{"compound": "Ga2 Ge1 Se1", "space_group": "I4̄2d", "method": "hybrid DFT (HSE06)", "hole Fermi surface complexity factor (HSE06)": 1.7, "hole mass mh along the lowest-mass direction with the HSE06 hybrid functional [m₀]": 0.58, "largest eigenvalue of the HSE06 hole effective mass tensor [m₀]": 0.59, "smallest HSE06 direct gap between the top two valence bands near the band edge [eV]": 0.01, "assured HSE06 complexity factor for holes": 1.7, "assured HSE06 hole DOS effective mass [m₀]": 0.83}
{"compound": "Ga2 Se1 Si1", "space_group": "I4̄2d", "method": "hybrid DFT (HSE06)", "hole Fermi surface complexity factor (HSE06)": 1.1, "hole mass mh along the lowest-mass direction with the HSE06 hybrid functional [m₀]": 0.57, "largest eigenvalue of the HSE06 hole effective mass tensor [m₀]": 0.70, "smallest HSE06 direct gap between the top two valence bands near the band edge [eV]": 0.04, "assured HSE06 complexity factor for holes": 1.1, "assured HSE06 hole DOS effective mass [m₀]": 0.66}
{"compound": "HgInAsSe", "space_group": "R3m", "method": "hybrid DFT (HSE06)", "hole Fermi surface complexity factor (HSE06)": 1.0, "hole mass mh along the lowest-mass direction with the HSE06 hybrid functional [m₀]": 0.26, "largest eigenvalue of the HSE06 hole effective mass tensor [m₀]": 0.88, "smallest HSE06 direct gap between the top two valence bands near the band edge [eV]": 0.09, "assured HSE06 complexity factor for holes": 1.0, "assured HSE06 hole DOS effective mass [m₀]": 0.33}
{"compound": "sphalerite-type CdTe", "method": "hybrid DFT (HSE06)", "hole Fermi surface complexity factor (HSE06)": 1.9, "hole mass mh along the lowest-mass direction with the HSE06 hybrid functional [m₀]": 0.52, "largest eigenvalue of the HSE06 hole effective mass tensor [m₀]": 0.52, "smallest HSE06 direct gap between the top two valence bands near the band edge [eV]": 0.00, "assured HSE06 complexity factor for holes": 1.9, "assured HSE06 hole DOS effective mass [m₀]": 0.79}